Zr5AlPb2 in I4/mcm, tetragonal, (101) surface plane, 4.9 Å thick by r2SCAN+rVV10 => vacuum work function 3.8 eV
ScInO in R-3m, rhombohedral, (10-11) surface plane, 11.8 Å thick by r2SCAN+D3(BJ) => vacuum work function 3.5 eV
Au2InSn in Pmmn, orthorhombic, (100) surface plane, 8.5 Å thick by DFT-r2SCAN => vacuum work function 4.4 eV
Sc4RhInGa2 in R-3m, rhombohedral, (10-10) surface plane, 6.8 Å thick by DFT-PBEsol => vacuum work function 3.6 eV
Ta5Cr in Cmmm, (010) surface, 13.6 Å film by DFT-HSE06 => vacuum work function 4.9 eV
La3Ga2Ge4 in C2/m, monoclinic, (110) surface plane, 12.0 Å thick by DFT-r2SCAN => vacuum work function 3.5 eV
CaPtAl in Pnma, orthorhombic, (100) surface plane, 7.1 Å thick by WC => vacuum work function 3.7 eV
LaSc2Ni in P4/mmm, tetragonal, (110) surface plane, 6.9 Å thick by DFT-HSE06 => vacuum work function 3.0 eV
C14 TiCr2 in P63/mmc, (10-10) surface, 12.5 Å film by DFT-HSE06 => vacuum work function 3.9 eV
Zr4GeSi in P4/mcc, tetragonal, (101) surface plane, 6.2 Å thick by HISS => vacuum work function 3.2 eV
HfPtSi in P2_1/m, monoclinic, (010) surface plane, 7.8 Å thick by DFT-r2SCAN => vacuum work function 4.6 eV
TiCu2 in Cmcm, orthorhombic, (010) surface plane, 6.8 Å thick by DFT (LDA) => vacuum work function 4.6 eV
Nb2Cu, (001) slab, with a thickness of about 9 Å by PBEsol+SOC => vacuum work function 3.7 eV
V3Ga2 in P4/mbm, tetragonal, (100) surface plane, 6.5 Å thick by DFT-HSE06 => vacuum work function 4.5 eV
CaPt6B2 in P6/mmm, (10-11) surface, 10.8 Å film by DFT-PBEsol => vacuum work function 5.1 eV
thallium aluminum molybdate in P-3m1, trigonal, (10-10) surface plane, 4.8 Å thick by DFT-PBEsol => vacuum work function 4.6 eV
Ti2In2N in R-3m, rhombohedral, (11-20) surface plane, 10.9 Å thick by DFT-PBEsol => vacuum work function 3.8 eV
RuRh3 in I4/mmm, tetragonal, (100) surface plane, 5.7 Å thick by DFT-r2SCAN => vacuum work function 4.9 eV
Rb2VSe5 in C2, monoclinic, (001) surface plane, 14.8 Å thick by DFT-PBEsol (remark: not the ground state) => vacuum work function 4.1 eV
Ti3TaC2N2 in R-3m, rhombohedral, (11-20) surface plane, 7.6 Å thick by DFT-PBEsol => vacuum work function 3.6 eV
Sr2InAs2 in Cmc2_1, orthorhombic, (100) surface plane, 4.3 Å thick by MVS => vacuum work function 3.5 eV
CaGa2Al in Pnma, (001) surface, 11.2 Å film by HISS => vacuum work function 3.7 eV
HfTi3C2N2 in R3m, (11-20) surface, 4.6 Å film by DFT-PBEsol => vacuum work function 3.7 eV
LaIrGe in P63/mmc, (11-20) surface, 6.4 Å film by DFT-HSE06 => vacuum work function 3.4 eV